DFT-r2SCAN run on Ga3Tc2Zr3B (P63/mcm) finished: formation energy = -0.61 eV/atom
r2SCAN+rVV10 run on HfCu4Te4 (P-43m) finished: formation energy = -0.31 eV/atom
DFT-r2SCAN run on RuSi53 (F-43m) finished: formation energy = 0.02 eV/atom
r2SCAN+rVV10 run on HfRaS3 (Pm-3m) finished: formation energy = -2.13 eV/atom